Calculated properties

When TlRbTe in R3m is calculated with revTPSS, the harmonic mean of the directional hole effective masses is 0.738 m0. When In₂SbSe in P4/mmm is calculated with HSE06, the compression modulus is 58 GPa. When SnMnNa₂I₆ in R3 is calculated with HSE06, the formation energy per atom is -1.04 eV atom⁻¹. When Ga₂AgNaTe₄ in I4̄ is calculated with HSE06, the formation energy per atom is -0.54 eV atom⁻¹. We ran GGA-PBEsol on rock-salt GaN in Fm3̄m (+2% [001] uniaxial strain) and found that its energy difference ΔE with respect to the unstrained lattice is 2.636 meV atom⁻¹ and its tension-positive uniaxial stress is 4.453 GPa. We ran r²SCAN on VGaO₄ in I4̄ and found that its low-frequency dielectric constant is 5.5. In experiments on Cs2S (Pnma), the formation enthalpy is -360 kJ/mol (298 K). We ran WC on Cs2S in Fm-3m and found that its formation energy per atom is -1.30 eV atom⁻¹. When WMoO₄Cl₄ in Pm is calculated with r²SCAN+rVV10 (remark: doubtful), the average distance from W to its 2 nearest neighbors is 1.752 Å. When Pb₃Ca₂BaS₆ in C2/m is calculated with LDA, the computed minimum direct band gap is 1.458 eV. We ran HSE06 on Al₃Ga in C2/m and found that its computed VBM–CBM gap is 0.00 eV. When CdK₂GeCl₆ in R3 is calculated with PET-OMat-S (machine-learned potential), the formation energy per atom is -1.52 eV atom⁻¹. When LuY₃B₄ in Cm ((001) in-plane biaxial strain of +1.6%, no out-of-plane cell relaxation) is calculated with r²SCAN, the near-Fermi-level density of states (DOS, window half-width ≈ 0.2 eV) is 0.584 states/eV per atom, the energy difference ΔE with respect to the unstrained lattice is 6.427 meV atom⁻¹ and the average in-plane stress (tensile positive) is 3.372 GPa. We ran PBEsol+SOC on SbRh3 in Pm-3m and found that its minimum optical phonon frequency ω_min at the Γ point (imaginary modes negative) is 122.7 cm⁻¹. We ran GGA-PBEsol on AlIn₂Zr₃ in P4/mmm (remark: without LO-TO splitting) and found that its highest phonon wavenumber at q = 0 (without LO–TO splitting) is 299 cm⁻¹. We ran optB88-vdW on AlLuCl₆ in C2 and found that its atomic volume is 25.1 A^3/atom. When TaHf₂N in Cmmm (lattice parameters set to Hf₂ZrN values) is calculated with GGA-PBEsol, the near-Fermi-level density of states (DOS, window half-width ≈ 0.2 eV) is 0.474 states/eV per atom, the ħω_p (directional average) is 3.580 eV and the product of resistivity and electron mean free path, averaged over directions is 17.43 10⁻¹⁶ Ω m². In experiments on MgSiO3 (enstatite, Pbca) at ambient pressure, the band gap is 8.8 eV (300 K, normal-incidence specular reflectance). When high-pressure clinoenstatite (MgSiO₃) in C2/c (external pressure of 8 GPa) is calculated with mBJ, the computed minimum direct band gap is 7.185 eV. We ran GGA-PBEsol on PtMoW₂ in P4/mmm and found that its near-Fermi-level density of states (DOS, window half-width ≈ 0.2 eV) is 0.789 states/eV per atom, its Hill-averaged shear modulus G_H is 133.5 GPa, its isotropic Young's modulus in the Voigt–Reuss–Hill (VRH) scheme is 350.1 GPa, its elastic stiffness coefficient c11 is 410.2 GPa, its elastic stiffness coefficient c12 is 259.1 GPa and its elastic stiffness coefficient c13 is 258.9 GPa. We ran PBEsol on HSE06 bands+SOC on Al2BPAs2 in P3m1 (-1% biaxial strain in the (0001) plane) and found that its spherically averaged electron mobility μ_n (300 K) is 713.5 cm2/V·s, its directionally averaged electron mobility in the plane of the applied strain at T = 300 K is 967.2 cm2/V·s, its μ_e,⊥(300 K) along the strain-plane normal is 206.1 cm2/V·s, its hole mobility at 300 K averaged over x, y and z is 438.1 cm2/V·s, its mean mobility of holes parallel to the strained plane at 300 K is 577.8 cm2/V·s and its p-type carrier mobility at 300 K, perpendicular to the plane of applied strain is 158.7 cm2/V·s. We ran GW (G0W0@PBEsol) on AlIn₂ScN₄ in R3m and found that its computed minimum direct band gap is 2.501 eV. We ran TPSS on Ga₂In₂P₃As in P4̄m2 (remark: doubtful: it includes the strain energy of another functional's geometry) and found that its formation energy per atom is -0.26 eV atom⁻¹. When SnCd₂SiP₄ in I4̄2m is calculated with SG4 (remark: doubtful: the gap is so narrow that the bands may be inverted), the harmonic mean of the directional hole effective masses is 0.139 m0. We ran HSE06 on LaSrSi₄ in I4̄m2 and found that its near-Fermi-level density of states (DOS, window half-width ≈ 0.2 eV) is 0.263 states/eV per atom. When AgRaSF in P4/nmm is calculated with HSE06, the atomic volume is 22.5 A^3/atom.